At the PBE+U level, ordered Ba₀.₅Sr₀.₅TiO₃ (R3m) shows an electron band mass of 0.88 m0.
At the PBE+D3 level, InAl2PAs2 (I-4m2) (at 2 GPa) shows an electron band mass of 0.12 m0.